First-principles data

GGA-PBEsol gives YHo2Cs3Se6 [C2/m] (remark: not the ground state) a calculated density of 5.723 g/cm^3, a mean nearest-neighbor separation of 3.029 Å, a lattice constant a of 7.264 Å, a unit cell dimension b of 12.58 Å, a c-axis lattice parameter of 8.549 Å and a β angle of the conventional unit cell of 106.5 deg.

PBEsol+DMFT predicts that ruthenium at the beryllium position in B3 BeTe (site fraction 1/27) has a max. long-lived d moment (PM state) of 1.575 μB and a max. instantaneous d moment of 1.982 μB.

HSE06 gives platinum at the palladium position (site 2 of 3) in Ba2Pd4SnSb3 [C222] (site fraction 1/12) a substitution energy E_sub of 0.06 eV.

r²SCAN predicts that gallium at the indium position in Pd6InSb [P-6m2] (site fraction 1/6) has a substitution energy E_sub of 0.21 eV.

GGA-PBEsol predicts that a (001)-oriented surface of Ag2Al [C2/c] (11.5 Å thick) has a surface energy of 0.98 J m-2.

r2SCAN+SOC gives Ta2Mo5 [R-3m] a density of electronic states g(E) within roughly 0.2 eV on either side of the Fermi level of 0.416 states/eV per atom.

SevenNet-0+D3(BJ) (machine-learned potential) gives Al2Se2S3 [C2/m] a V/N of 22.4 Å^3/atom.

vdW-DF-cx predicts that gallium at the tin position (10-fold site) in Pd2AgSn4 [R-3m] (site fraction 1/16) (remark: doubtful: it includes the strain energy of another functional's geometry) has a substitution energy E_sub of 0.02 eV.